Calculated properties

Within r²SCAN+rVV10, a neutral Co vacancy in Co4PtNi4 (I4/mmm) (27-atom cell) is found to have a density of states within about 0.4 eV of the Fermi level of 0.886 states/eV per atom, a spin polarisation near the Fermi level of -67.15 %, a net spin moment of the cell of 31.04 μB and a largest spin moment on one atom of 2.093 μB.